r²SCAN+SOC run on BaCa₂Pb₃S₆ in C2/m finished: formation enthalpy = -1.48 eV/atom
MACE-MPA-0 (machine-learned potential) run on Ta₃WNi₂ in Fmm2 finished: formation enthalpy = -0.18 eV/atom
r²SCAN+D3(BJ)-ATM run on SrCaHf₂O₆ in Imm2 (remark: doubtful: it includes the strain energy of another functional's geometry) finished: formation enthalpy = -3.67 eV/atom
DFT-LDA run on Mg₃GaN in Pm-3m finished: formation enthalpy = -0.52 eV/atom
SCAN run on VRu₃ in Pm-3m finished: formation enthalpy = -0.10 eV/atom
PET-MAD-S 1.6 (machine-learned potential) run on LiLuSeTe in P3m1 finished: formation enthalpy = -1.66 eV/atom
vdW-DF-cx run on K₄Na₃LiS₂Se₂ in Fmm2 finished: formation enthalpy = -1.27 eV/atom
hybrid DFT (HSE06) run on SrMgZn2H8 in Cmmm finished: formation enthalpy = -0.04 eV/atom